{"compound": "AlIr", "space_group": "Pm-3m, #221", "system": "freestanding [111]-oriented nanowire, 0.96 nm in diameter,, 28 atoms per unit cell, composition Al14Ir14, T = 300 K, transport along the wire axis", "method": "PBEsol + non-self-consistent spin-orbit coupling on rescaled r²SCAN geometries", "remark": "not checked against measurements; functionals differ widely on its moments; the k-mesh may miscount a channel", "ballistic conductance at E − E_F = -0.2 eV [G₀]": 3.24, "ballistic conductance at E − E_F = -0.1 eV [G₀]": 3.17, "ballistic conductance at E − E_F = +0.1 eV [G₀]": 3.16, "ballistic conductance at E − E_F = +0.2 eV [G₀]": 2.66}
{"compound": "Nb", "space_group": "Im-3m, #229", "system": "freestanding [111]-oriented nanowire, 1.73 nm in diameter,, 37 atoms/cell, 300 K, I ∥ wire axis", "method": "r2SCAN meta-GGA", "remark": "not checked against measurements; magnetic here, unlike the bulk, perhaps spuriously; functionals differ widely on its moments; its moments gain little, and may vanish with more k-points; another spin state competes; the k-mesh may miscount a channel", "ballistic conductance at E − E_F = -0.2 eV [G₀]": 26.8, "ballistic conductance at E − E_F = -0.1 eV [G₀]": 26.1, "ballistic conductance at E − E_F = +0.1 eV [G₀]": 26.5, "ballistic conductance at E − E_F = +0.2 eV [G₀]": 23.9}
{"compound": "NbAs", "space_group": "I41md", "system": "free-standing 0.8 nm diameter [110] nanowire, 14 atoms per repeat, as Nb7As7, 300 K, current along the wire", "method": "PBEsol + non-self-consistent spin-orbit coupling on rescaled r²SCAN geometries", "remark": "not checked against measurements; partly reconstructed from the ideal cut", "ballistic conductance at E − E_F = -0.2 eV [G₀]": 2.65, "ballistic conductance at E − E_F = -0.1 eV [G₀]": 2.72, "ballistic conductance at E − E_F = +0.1 eV [G₀]": 2.72, "ballistic conductance at E − E_F = +0.2 eV [G₀]": 2.85}
{"compound": "Mo", "space_group": "Im-3m, #229", "system": "freestanding [110]-oriented nanowire, 1.71 nm in diameter,, 65 atoms/cell, 300 K, I ∥ wire axis", "method": "PBEsol on rescaled r²SCAN geometries", "remark": "not checked against measurements; the k-mesh may miscount a channel", "ballistic conductance at E − E_F = -0.2 eV [G₀]": 12.0, "ballistic conductance at E − E_F = -0.1 eV [G₀]": 15.7, "ballistic conductance at E − E_F = +0.1 eV [G₀]": 15.2, "ballistic conductance at E − E_F = +0.2 eV [G₀]": 15.5}
{"compound": "NTi", "space_group": "Fm-3m, #225", "system": "freestanding [100]-oriented nanowire, 0.96 nm in diameter,, 32 atoms per unit cell, composition Ti16N16, T = 300 K, transport along the wire axis", "method": "RPBE on rescaled r²SCAN geometries", "remark": "not checked against measurements; its moments gain little, and may vanish with more k-points", "ballistic conductance at E − E_F = -0.2 eV [G₀]": 8.90, "ballistic conductance at E − E_F = -0.1 eV [G₀]": 9.78, "ballistic conductance at E − E_F = +0.1 eV [G₀]": 10.6, "ballistic conductance at E − E_F = +0.2 eV [G₀]": 10.4}
{"compound": "Co", "space_group": "P6_3/mmc, #194", "system": "freestanding [2-1-10]-oriented nanowire, 0.46 nm in diameter,, 4 atoms/cell, 300 K, I ∥ wire axis", "method": "RPBE on rescaled PBEsol geometries", "remark": "not checked against measurements", "Sharvin conductance [G₀]": 4.36, "G_ballistic/A [×10¹⁵ S/m²]": 1.91, "ratio of ballistic conductance per cross-sectional area to that of the bulk": 1.79, "(σ/τ)/(σ/τ)_bulk at equal constant τ": 1.75, "majority-spin ballistic conductance fraction G_maj/(G_maj + G_min) [%]": 34}
{"compound": "Au", "space_group": "Fm-3m, #225", "system": "freestanding [111]-oriented nanowire, 0.99 nm in diameter,, 31 atoms/cell, 300 K, I ∥ wire axis", "method": "RPBE on rescaled r²SCAN geometries", "remark": "not checked against measurements", "ballistic conductance at E − E_F = -0.2 eV [G₀]": 3.79, "ballistic conductance at E − E_F = -0.1 eV [G₀]": 6.69, "ballistic conductance at E − E_F = +0.1 eV [G₀]": 6.32, "ballistic conductance at E − E_F = +0.2 eV [G₀]": 5.99}
{"compound": "Al2Cu", "space_group": "I4/mcm, #140", "system": "freestanding [110]-oriented nanowire, 1.35 nm in diameter,, 84 atoms per unit cell, composition Al56Cu28, T = 300 K, transport along the wire axis", "method": "RPBE on rescaled r²SCAN geometries", "remark": "not checked against measurements; the k-mesh may miscount a channel", "Sharvin conductance [G₀]": 8.68, "G_ballistic/A [×10¹⁵ S/m²]": 0.454, "ratio of ballistic conductance per cross-sectional area to that of the bulk": 0.515, "(σ/τ)/(σ/τ)_bulk at equal constant τ": 0.207}
{"compound": "Al3Sc", "space_group": "Pm-3m, #221", "system": "freestanding [111]-oriented nanowire, 0.61 nm in diameter,, 12 atoms per unit cell, composition Al9Sc3, T = 300 K, transport along the wire axis", "method": "PBEsol on rescaled r²SCAN geometries", "remark": "not checked against measurements; functionals differ widely on its moments", "ballistic conductance at E − E_F = -0.2 eV [G₀]": 3.53, "ballistic conductance at E − E_F = -0.1 eV [G₀]": 2.99, "ballistic conductance at E − E_F = +0.1 eV [G₀]": 1.89, "ballistic conductance at E − E_F = +0.2 eV [G₀]": 4.17}
{"compound": "AlRu", "space_group": "Pm-3m, #221", "system": "freestanding [110]-oriented nanowire, 1.52 nm in diameter,, 58 atoms per unit cell, composition Al29Ru29, T = 300 K, transport along the wire axis", "method": "PBEsol on rescaled r²SCAN geometries", "remark": "not checked against measurements; functionals differ widely on its moments; the k-mesh may miscount a channel", "Sharvin conductance [G₀]": 11.8, "G_ballistic/A [×10¹⁵ S/m²]": 0.504, "ratio of ballistic conductance per cross-sectional area to that of the bulk": 0.368, "(σ/τ)/(σ/τ)_bulk at equal constant τ": 0.147, "majority-spin ballistic conductance fraction G_maj/(G_maj + G_min) [%]": 47}
{"compound": "Ta", "space_group": "Im-3m, #229", "system": "freestanding [110]-oriented nanowire, 1.33 nm in diameter,, 36 atoms/cell, 300 K, I ∥ wire axis", "method": "PBEsol on rescaled r²SCAN geometries", "remark": "not checked against measurements; functionals differ widely on its moments; the k-mesh may miscount a channel", "ballistic conductance at E − E_F = -0.2 eV [G₀]": 11.3, "ballistic conductance at E − E_F = -0.1 eV [G₀]": 10.2, "ballistic conductance at E − E_F = +0.1 eV [G₀]": 10.6, "ballistic conductance at E − E_F = +0.2 eV [G₀]": 10.9}
{"compound": "Cu", "space_group": "Fm-3m", "system": "free-standing 0.57 nm diameter [111] nanowire, 14 atoms per repeat, 300 K, current along the wire", "method": "RPBE on rescaled r²SCAN geometries", "remark": "not checked against measurements; very sensitive to the Fermi level", "ballistic conductance at E − E_F = -0.2 eV [G₀]": 3.63, "ballistic conductance at E − E_F = -0.1 eV [G₀]": 3.18, "ballistic conductance at E − E_F = +0.1 eV [G₀]": 2.07, "ballistic conductance at E − E_F = +0.2 eV [G₀]": 3.37}